[TASK] an O vacancy with added F near the interface of SiO2 on Si0.75Ge0.25(001) strained to Si, 0.3 Å into the Si0.75Ge0.25 from interface 1 (remark: one site in one model; the same calculation in HSE06 missed its lab check): (+1/-1) charge transition level above the VBM of Si0.75Ge0.25 = 0.35 eV
[TASK] near-interface V_Si in the pseudomorphic Si/Si0.75Ge0.25(001) heterostructure, 7.6 angstroms inside the Si0.75Ge0.25 from interface 1, at a site with 1 Ge and 3 Si bonds (remark: one site in one model; one charge is only metastable; the same calculation in HSE06 missed its lab check): (+2/+1) charge transition level above the VBM of Si0.75Ge0.25 = -0.24 eV